DFT results

WSe₂ (monolayer), one impact of a neutral 50 eV Ar atom, perpendicular impact, aimed 1.12 Å laterally from a surface Se at the very top and 1.16 Å from a W atom 1.7 Å beneath the top, 0 K slab by RPBE on r2SCAN geometries (remark: not checked against measurements; a longer run might end differently; one trajectory, not a mean) -> net energy change of the relaxed slab plus any departed species at rest, relative to the pristine slab and the free projectile 13.29 eV
alpha-quartz silicon dioxide, hafnium-fluorine pair (Hf_{Si}–F_{O}), spin state with total moment 1 μB for defect charge 0 and 0 μB for defect charge -1, metastable form of the defect at charge -1 by r2SCAN (remark: it has rearranged away from the named sites; one charge is never the lowest (negative U)) -> configuration-coordinate difference ΔQ between the q = 0 and q = -1 equilibrium geometries 4.34 amu^½ Å, maximum ionic displacement between the 0 and -1 charge states 0.63 Å